{"compound": "ordered GeSe0.5Te0.5", "space_group": "#8", "method": "LAK", "calculated energy band gap [eV]": 0.70}
{"compound": "chalcopyrite ZnSnP2", "space_group": "I-42d", "system": "Er substituting for Sn, 1 in 8", "method": "DFT-r2SCAN", "remark": "doubtful", "total spin magnetic moment of the cell [Bohr magnetons]": 3.005, "max. atomic spin moment ms [Bohr magnetons]": 2.899}
{"compound": "Ag3SbTe4", "space_group": "#31", "system": "substitutional Si impurity at the Sb site (SiSb), substitution level 1/4", "method": "DFT-PBEsol", "density of states N(E) averaged over approximately EF ± 0.4 eV [states/eV per atom]": 0.359}
{"compound": "AmCl3", "space_group": "#176", "method": "DFT-r2SCAN", "remark": "doubtful", "density of states N(E) averaged over approximately EF ± 0.2 eV [states/eV per atom]": 1.104, "near-EF spin polarization [%]": 100}
{"compound": "alpha-MoO3", "space_group": "#62", "system": "substitutional vanadium impurity at the Mo site, 12.5% V substitution", "method": "TASK", "remark": "doubtful: the moment doesn't fit the electron count, so bands are partly filled on this k-mesh", "total spin magnetic moment of the cell [Bohr magnetons]": 0.875, "max. atomic spin moment ms [Bohr magnetons]": 0.395}
{"compound": "C4TaZr4", "space_group": "#87", "system": "(100) slab, thickness t = 7.3 Å", "method": "HISS", "density of states N(E) averaged over approximately EF ± 0.2 eV [states/eV per atom]": 0.322}
{"compound": "Ni4GeSi", "space_group": "Pmn21", "method": "DFT-HSE06", "calculated energy band gap [eV]": 0.00}
{"compound": "GdPtSi", "space_group": "#109", "system": "(110) slab, thickness t = 4.3 Å", "method": "PBEsol+SOC", "density of states N(E) averaged over approximately EF ± 0.2 eV [states/eV per atom]": 1.642, "max. atomic spin moment ms [Bohr magnetons]": 6.709, "maximum absolute site-resolved orbital moment m_orb [Bohr magnetons]": 0.247}
{"compound": "CaGePt", "space_group": "#198", "system": "(001) slab, thickness t = 9.6 Å", "method": "DFT-PBEsol", "surface energy [J/m²]": 1.17}
{"compound": "ordered AuAsSe0.5S0.5", "space_group": "#7", "method": "DFT (LDA)", "remark": "doubtful: it includes the strain energy of another functional's geometry", "heat of formation [eV/atom]": 0.02}
{"compound": "Nb4Pt", "space_group": "Fmmm", "system": "(100) surface, 5.2 Å film", "method": "DFT-PBEsol", "work function φ [eV]": 3.98}
{"compound": "Al6CuNi3Pt2", "space_group": "#8", "system": "substitutional Au impurity at the Pt site (AuPt) (next to 8 Al, 1 Cu, 4 Ni and 1 Pt), substitution level 1/6", "method": "r2SCAN+SOC", "density of states N(E) averaged over approximately EF ± 0.4 eV [states/eV per atom]": 0.288}
{"compound": "In3Se4", "space_group": "#12", "method": "HISS", "calculated energy band gap [eV]": 0.00, "experiment": "In3Se4 (phase not stated): optical gap 0.55 eV (approximate, self-doped n-type)"}
{"compound": "AlMnS7Y3", "space_group": "#173", "system": "substitutional As impurity at the S site (AsS) (site 3 of 3), substitution level 1/14", "method": "DFT (LDA)", "remark": "not the ground state; doubtful: the moment doesn't fit the electron count, so bands are partly filled on this k-mesh", "calculated E_gap (HOMO-LUMO) [eV]": 0.000}
{"compound": "Cu4Hf2Si4Ti", "space_group": "#12", "system": "neutral Cu vacancy (VCu), 33-site supercell", "method": "r2SCAN+rVV10", "density of states N(E) averaged over approximately EF ± 0.4 eV [states/eV per atom]": 0.405}
{"compound": "Mo2VSnS8", "space_group": "P3m1", "method": "DFT-HSE06", "density of states N(E) averaged over approximately EF ± 0.4 eV [states/eV per atom]": 0.064, "near-EF spin polarization [%]": 28.47, "max. atomic spin moment ms [Bohr magnetons]": 1.173}